Simulation summary

r2SCAN+SOC predicts that a substitutional gallium impurity at the lead site (Ga(Pb)) in plumbic oxide (space group Pnma, #62) (1 of 8 replaced) (remark: doubtful: it includes the strain energy of another functional's geometry) has a substitution energy E_sub of -0.38 eV.
MACE-MPA-0+D3(BJ) (machine-learned potential) gives a substitutional lead impurity at the phosphorus site (Pb(P)) (4-fold site) in strontium zinc phosphide Sr2Zn2P3 (space group P-1, #2) (1 of 12 replaced) a substitution energy E_sub of 2.39 eV.
HSE06+D3(BJ) gives a substitutional selenium impurity at the titanium site (Se(Ti)) in 1T-titanium disulphide (1 of 9 replaced) (remark: doubtful: it includes the strain energy of another functional's geometry) a substitution energy E_sub of 5.64 eV.
HSE predicts that a substitutional cadmium impurity at the magnesium site (Cd(Mg)) in Mg-La-Pd compound Mg2LaPd (space group Cmcm, #63) (1 of 12 replaced) has a substitution energy E_sub of -0.22 eV.